Simulation summary

[OFR2] PtAl6Ge2 in #189: theoretical band gap = 0.00 eV
[mBEEF] Mg2Zn3S4Te in #160, (0001) in-plane biaxial strain of +1.5%: theoretical band gap = 1.02 eV
[LC-ωPBE] L21 NbFe2Al, (110) in-plane biaxial strain of +1%: theoretical band gap = 5.55 eV
[N12-SX] SrMoF6 in #149, (11-20) in-plane biaxial strain of +1.6%: theoretical band gap = 2.27 eV